DFT results

Calculations on YCd2InO5 (space group P63/mmc) with PBEsol yield an elastic constant C13 of 95.38 GPa, an elastic constant C33 of 185.3 GPa, an elastic constant C44 of 26.07 GPa, a Poisson's ratio (Hill average) of 0.381, a longitudinal speed of sound in a polycrystal of 5.310 km/s and a transverse speed of sound in a polycrystal of 2.328 km/s. With PBEsol, we obtain for AlB2-type molybdenum diboride an elastic constant C13 of 244.0 GPa, an elastic constant C33 of 414.3 GPa, an elastic constant C44 of 164.5 GPa, a Poisson's ratio (Hill average) of 0.273, a longitudinal speed of sound in a polycrystal of 8.524 km/s and a transverse speed of sound in a polycrystal of 4.766 km/s.